Computed values

Within PBE, cubic KAg [Pm-3m, No. 221] is found to have a ρ_calc of 3.47 g/cm³, a cohesive energy (E_coh) of 1.61 eV per atom and a density of states at the Fermi level of 0.19 per eV per atom. tetragonal Sc2OsPb [P4/mmm, No. 123] was studied in r2SCAN, where its ρ_calc equals 9.75 g/cm³, its decomposition energy ΔEd (compound minus competing phases) equals 4 meV atom⁻¹, its cohesive energy (E_coh) equals 5.27 eV per atom and its density of states at the Fermi level equals 0.25 per eV per atom. Within r2SCAN+rVV10, MgAu7Sb [Amm2] is found to have a ρ_calc of 14.95 g/cm³, a decomposition energy ΔEd (compound minus competing phases) of 66 meV atom⁻¹, a cohesive energy (E_coh) of 3.60 eV per atom and a density of states at the Fermi level of 0.33 per eV per atom. Within r2SCAN, rhombohedral TlLaTe2 [R3m, No. 160] is found to have a ρ_calc of 6.39 g/cm³ and a decomposition energy ΔEd (compound minus competing phases) of 28 meV atom⁻¹. Within r2SCAN+U, triclinic CsFeSi2O6 [P1, No. 1] is found to have a ρ_calc of 3.44 g/cm³ and a decomposition energy ΔEd (compound minus competing phases) of 52 meV atom⁻¹. Within r2SCAN+rVV10, hexagonal CsTc2Br9 [P-6m2, No. 187] is found to have a ρ_calc of 4.04 g/cm³ and a cohesive energy (E_coh) of 3.09 eV per atom. Ba3LaFeO5 [R3m] was studied in r2SCAN+U, where its ρ_calc equals 5.57 g/cm³ and its decomposition energy ΔEd (compound minus competing phases) equals 138 meV atom⁻¹. Within r2SCAN, cubic VOs [Pm-3m, No. 221] is found to have a ρ_calc of 14.69 g/cm³, a decomposition energy ΔEd (compound minus competing phases) of 13 meV atom⁻¹, a cohesive energy (E_coh) of 6.72 eV per atom and a density of states at the Fermi level of 0.76 per eV per atom.